{"formula": "Ru adatom on free-standing O-doped 1H-MoSe2 monolayer (one upper-face Se replaced by O)", "case": "at the transition state for passing through", "xc": "r²SCAN+rVV10", "shortest ruthenium–selenium distance [angstrom]": 2.39, "structural deformation energy of the sheet [eV]": 5.53}